When GeScSbS$_4$ (I$\bar{4}$m2) is calculated with PBEsol, the formation energy from the elements is -0.8 eV/atom.
When CeZnCuO$_4$ (I4mm) is calculated with PBEsol, the formation energy from the elements is -1.9 eV/atom.